Calculated properties

Q: What does rev-vdW-DF2 give for the band of the symmetric Si-Cl stretch of Cl bonded to Si (one mode per cell) at the reacting site after the step O-H* + SiCl4 → O-SiCl3* + HCl on amorphous SiO2 with 4.1 OH per nm² (1.5 nm² cell) (remark: not checked against measurements; one small patch, and a learned potential made the glass; the product may have lower forms; less sure, as it couples to atoms that were held)?
A: The infrared intensity (per cell, field normal to the surface) is 14 km/mol.

Q: What does r2SCAN+rVV10 give for the band of the rock of SiH3 bonded to Si (4 modes per cell) at the reacting site after the step Si2H6(g) → SiH3* + SiH3* (at an adatom and the nearest rest atom (bare Si and bare Si)) on clean, adatom-reconstructed silicon(111)-2×2 surface (lateral cell size 1.5 nm²) (remark: not checked against measurements; the product may have lower forms)?
A: The infrared intensity (per cell, field normal to the surface) is 0.0 km/mol.

Task: estimate the rev-vdW-DF2 result for the band of the bend of OH bonded to Si (mixed with the antisymmetric Si-N stretch of NH bonded to two Si; Si-O stretch of OH bonded to Si; 9 modes per cell) on β-Si3N4(0001) with 6.0 OH and 6.0 NH per nm² (1.5 nm² cell) (remark: not checked against measurements).
Answer: infrared intensity (per cell, field normal to the surface) 220 km/mol

Task: estimate the PBEsol result for the band of the Si-H stretch of SiH2 bonded to two O (the higher in wavenumber of 2 such; one mode per cell) at the reacting site after the step O-H* + O-SiH3* → (O)2SiH2* + H2 (earlier: SiH3(NiPr2) binds at O-H and loses NiPr2 as HNiPr2) on InGaZnO4 (amorphous, surface OH: 6.9 nm⁻²) (lateral cell size 1.2 nm²) (remark: not checked against measurements; one small patch, and a learned potential made the glass; the product may have lower forms; rough, from few k-points).
Answer: infrared intensity (per cell, summed over both in-plane directions) 4.1 km/mol